First-principles data

r2SCAN+rVV10 run on tetragonal AgGaS2(101)/cubic PbTiO3(110) finished: work of separation = 0.851 J/m², shortest distance across = 1.83 Å, interface dipole = 0.293 eV
r2SCAN+rVV10 with HSE06 band edges run on P21/m HfTe3(001) on I4/mmm Ba2SnO4(001) (remark: this method failed a lab check: a barrier's change between two metals on one substrate) finished: electron barrier = 3.42 eV, hole barrier = 1.00 eV
r2SCAN+rVV10 with HSE06 band edges run on tetragonal CaHCl(001)/cubic Si(110) heterostructure, coincidence cell 3 finished: valence offset (film less substrate) = -1.56 eV, conduction offset (film less substrate) = 2.24 eV
r2SCAN run on MnCoGa in I4mm finished: largest atomic moment = 3.54 μB, magnetisation = 1.517 T, size of the spin polarisation at Fermi level = 100 %, lead of parallel spins over the best other order = 53 meV per magnetic atom
r2SCAN+rVV10 with HSE06 band edges run on tetragonal CuInS2(101)/trigonal CaMg2As2(10-11) heterostructure finished: valence offset (film less substrate) = -0.799 eV, conduction offset (film less substrate) = -1.45 eV
r2SCAN+rVV10 run on Fm-3m Pt(100) on Pnma SrNbO3(010) finished: work of separation = 3.31 J/m², shortest distance across = 2.29 Å, contact potential = 3.83 eV
r2SCAN+rVV10 run on cubic KHgF3(100)/tetragonal SnO2(100) finished: work of separation = 1.57 J/m², shortest distance across = 1.99 Å, interface dipole = -1.14 eV
r2SCAN+rVV10 run on Pnma GdAlO3(100) on P-4m2 AlInAs2(100) [zincblende (110)] finished: work of separation = 1.19 J/m², shortest distance across = 1.74 Å, interface dipole = -0.681 eV
r2SCAN+rVV10 run on Pnma La2TiO5(100) on Fd-3m Si(100), fit 2 finished: shortest distance across = 1.67 Å, interface dipole = -2.49 eV
r2SCAN+rVV10 with HSE06 band edges run on Pm-3m Ca3BiN(110) on Pbcm TlF(100) finished: valence offset (film less substrate) = 3.73 eV, conduction offset (film less substrate) = 0.942 eV
r2SCAN+rVV10 run on orthorhombic PtO2(100)/cubic SiC2N4(100), coincidence cell 2 finished: shortest distance across = 1.68 Å
r2SCAN+rVV10 run on monolayer ZrSe2 on TaN(100) finished: unrelaxed work of separation = 1.64 J/m², spacing = 2.66 Å, work function of the contact = 3.15 eV, change of vacuum level on adding the sheet = 1.84 eV
r2SCAN run on Ni3ZnSi2 in P1 finished: shear modulus = 77 GPa, Young's modulus = 204 GPa
r2SCAN+rVV10 with HSE06 band edges run on Fm-3m SnF3(110) on P42/mnm MnO2(110) finished: valence offset (film less substrate) = -1.84 eV, conduction offset (film less substrate) = 0.358 eV
r2SCAN run on Sc3Al/HfO2 gate stack (remark: a learned potential made the glass; this method failed a lab check: effective work function on HfO₂) finished: effective work function = 3.37 eV
r2SCAN+rVV10 run on trigonal TiSe2(0001)/cubic CdS(110) finished: shortest distance across = 3.25 Å, interface dipole = -0.0817 eV
r2SCAN+rVV10 with HSE06 band edges run on Fm-3m Xe(111) on P-3m1 Ge2Sb2Te5(0001) finished: valence offset (film less substrate) = -3.41 eV, conduction offset (film less substrate) = 3.23 eV
r2SCAN+rVV10 with HSE06 band edges run on cubic FeNi3(111) on top of rhombohedral ZnTiO3(0001) (remark: this method failed a lab check: a barrier's change between two metals on one substrate) finished: electron barrier = 1.68 eV, hole barrier = 3.08 eV
r2SCAN+rVV10 run on YOI on In2Se3-oct finished: binding energy = 11.3 meV/Å², spacing = 3.67 Å, interface dipole = -0.110 eV
r2SCAN+rVV10 with HSE06 band edges run on tetragonal InGaSb2(100) [zincblende (110)]/orthorhombic LaScO3(100) heterostructure finished: valence offset (film less substrate) = 3.42 eV, conduction offset (film less substrate) = -2.31 eV
r2SCAN+rVV10 run on cubic GaN(100)/cubic Si(111), coincidence cell 4 finished: work of separation = 4.04 J/m², shortest distance across = 1.70 Å, interface dipole = 2.36 eV
r2SCAN+rVV10 with HSE06 band edges run on cubic La2Hf2O7(110)/cubic FeSi(110) heterostructure finished: valence offset (film less substrate) = -2.95 eV, conduction offset (film less substrate) = 1.50 eV
r2SCAN with HSE06 band edges run on HfSr on amorphous Al2O3 (remark: a learned potential made the glass; doubtful) finished: hole barrier = 5.10 eV
r2SCAN+rVV10 with HSE06 band edges run on hexagonal La(0001) on top of trigonal Hf2N2S(0001), coincidence cell 2 (remark: this method failed a lab check: a barrier's change between two metals on one substrate) finished: electron barrier = -0.246 eV, hole barrier = 2.00 eV
r2SCAN+rVV10 run on trirutile MgTa2O6(101)/monoclinic InTaO4(010) finished: work of separation = 1.12 J/m², shortest distance across = 1.99 Å, interface dipole = -0.543 eV
r2SCAN+rVV10 run on tetragonal Mn2Au(001)/CsCl-type TbZn(100) finished: work of separation = 3.26 J/m², shortest distance across = 2.83 Å, contact potential = 1.54 eV
r2SCAN run on MnNi2 in I41/amd finished: shear modulus = 85 GPa, Young's modulus = 220 GPa
r2SCAN run on Ti3Tc on amorphous HfO2 (remark: a learned potential made the glass) finished: work function of the parted electrode = 3.62 eV, unrelaxed work of separation = 3.95 J/m²
r2SCAN run on Hf0.7Y0.3O1.85/GaN stack (remark: a learned potential made the glass) finished: insulator density = 7.86 g/cm³, insulator's optical permittivity = 4.01
r2SCAN+rVV10 run on P-3m1 BaMg2P2(10-11) on F-43m ZnTe(100) finished: work of separation = 0.846 J/m², shortest distance across = 2.36 Å, interface dipole = -1.44 eV
r2SCAN+rVV10 with HSE06 band edges run on bilayer with HfS2 on top of ZrNI (remark: this method failed a lab check: barrier for holes) finished: hole barrier from the lower sheet into the upper = 1.50 eV
r2SCAN+rVV10 with HSE06 band edges run on P63/mmc Li3As(10-10) on F-43m BP(110) finished: valence offset (film less substrate) = 0.252 eV, conduction offset (film less substrate) = -0.616 eV